First-principles data

InAl2Sb3 (indium aluminum antimonide) (space group P3m1, No. 156), (11-20)-oriented surface, 4.4 Å thin film
functional: GGA-PBEsol
surface formation energy: 0.47 J/m²

Ce2ZrO6 (space group P-3m1), (10-10) surface, 6.5 Å film
functional: GGA-PBEsol
surface formation energy: 1.31 J/m²

NiAl (space group Pmmn), (001) surface, 15.3 Å film
functional: r²SCAN
remark: doubtful: it includes the strain energy of another functional's geometry
surface formation energy: 1.35 J/m²

InGaAlAs3 (indium gallium aluminum arsenide) (space group Imm2, No. 44), (010)-oriented surface, 10.3 Å thin film
functional: r²SCAN
surface formation energy: 0.71 J/m²

Mo-Pt compound MoPt2 (space group Immm, No. 71), (001)-oriented surface, 16.5 Å thin film
functional: GGA-PBEsol
surface formation energy: 2.68 J/m²

BaBiBrO2(100) surface (space group I4mm, No. 107), 8.1 Å thin film
functional: MACE-MPA-0+D3(BJ) (machine-learned potential)
surface formation energy: 0.68 J/m²

B2 muriate of potash(110) surface, 8.1 Å thin film
functional: GGA-PBE
surface formation energy: 0.18 J/m²
experiment: KCl (Fm-3m): mean surface energy = 0.11 J/m² (298 K)

Sc2InN3 (scandium indium nitride) (space group I4/mmm, No. 139), (110)-oriented surface, 4.5 Å thin film
functional: DFT-LDA
surface formation energy: 1.25 J/m²